Calculated properties

Ga1 In1 O4 Zn1 (R3m), Sn<sub>Ga</sub> defect / r2SCAN / shortest Sn–O separation, defect charge +1: 1.99 Å / Sn displacement from the ideal lattice site, charge state +1: 0.01 Å
cubic Y<sub>2</sub>O<sub>3</sub>, Sn<sub>Y</sub> defect, lattice site of multiplicity 8 and Wyckoff letter a, bonded to 6 O, bond lengths averaging 2.28 Å / r2SCAN / shortest Sn–O separation, defect charge +1: 2.12 Å / Sn displacement from the ideal lattice site, charge state +1: 0.00 Å / shortest Sn–O separation, defect charge -2: 2.40 Å / Sn displacement from the ideal lattice site, charge state -2: 0.48 Å
bixbyite In<sub>2</sub>O<sub>3</sub>, Sn<sub>In</sub> defect, lattice site of multiplicity 8 and Wyckoff letter a, bonded to 6 O, bond lengths averaging 2.18 Å / HSE06 / shortest Sn–O separation, defect charge +1: 2.09 Å / Sn displacement from the ideal lattice site, charge state +1: 0.00 Å
B-Ta<sub>2</sub>O<sub>5</sub>, Sn<sub>Ta</sub> defect / DD-RSH-CAM (remark: this charge state isn't settled) / shortest Sn–O separation, defect charge +1: 1.92 Å / Sn displacement from the ideal lattice site, charge state +1: 0.24 Å / shortest Sn–O separation, defect charge 0: 1.98 Å / Sn displacement from the ideal lattice site, charge state 0: 0.18 Å / shortest Sn–O separation, defect charge -1: 1.96 Å / Sn displacement from the ideal lattice site, charge state -1: 0.07 Å
O3 W1 (P2<sub>1</sub>/c), Sn<sub>W</sub> defect / HSE06 (remark: this charge state isn't settled) / shortest Sn–O separation, defect charge +2: 1.92 Å / Sn displacement from the ideal lattice site, charge state +2: 0.67 Å / shortest Sn–O separation, defect charge -2: 1.97 Å / Sn displacement from the ideal lattice site, charge state -2: 0.09 Å / shortest Sn–O separation, defect charge -3: 1.96 Å / Sn displacement from the ideal lattice site, charge state -3: 0.12 Å
ordered PbZr<sub>0.5</sub>Ti<sub>0.5</sub>O<sub>3</sub> (R3m), Sn<sub>Zr</sub> defect / DD-RSH-CAM (remark: this charge state isn't settled) / shortest Sn–O separation, defect charge +4: 1.97 Å / Sn displacement from the ideal lattice site, charge state +4: 0.39 Å / shortest Sn–O separation, defect charge 0: 2.02 Å / Sn displacement from the ideal lattice site, charge state 0: 0.13 Å / shortest Sn–O separation, defect charge -2: 2.11 Å / Sn displacement from the ideal lattice site, charge state -2: 0.26 Å
cubic dysprosium oxide (Ia-3, no. 206), tin on the dysprosium site, at the 8a Wyckoff position with 6 O nearest neighbours, average distance 2.28 Å / DD-RSH-CAM / shortest Sn–O separation, defect charge +1: 2.08 Å / Sn displacement from the ideal lattice site, charge state +1: 0.00 Å / shortest Sn–O separation, defect charge -1: 2.40 Å / Sn displacement from the ideal lattice site, charge state -1: 0.03 Å
YAG (Y<sub>3</sub>Al<sub>5</sub>O<sub>12</sub>) (Ia-3d), Sn<sub>Al</sub> defect, lattice site of multiplicity 16 and Wyckoff letter a, bonded to 6 O, bond lengths averaging 1.92 Å / DD-RSH-CAM / shortest Sn–O separation, defect charge +1: 2.02 Å / Sn displacement from the ideal lattice site, charge state +1: 0.00 Å / shortest Sn–O separation, defect charge -1: 2.30 Å / Sn displacement from the ideal lattice site, charge state -1: 0.01 Å